Computed values

* Ta3C2 (P63/mmc), rich: C: DFT (r2SCAN) surface energy of the lowest termination of the easiest face at the C-rich limit 2.86 J/m², work function of the lowest termination of the easiest face at the C-rich limit 4.92 eV
* Ta$_3$B$_2$C$_2$ (P$\bar{6}$m2), rich: C: DFT (r2SCAN) surface energy of the lowest termination of the easiest face at the C-rich limit 2.87 J/m², work function of the lowest termination of the easiest face at the C-rich limit 6.14 eV
* Ti8C4N (R-3m): DFT (r2SCAN) surface energy of the lowest termination of the easiest face at the C-rich limit 2.01 J/m², work function of the lowest termination of the easiest face at the C-rich limit 3.69 eV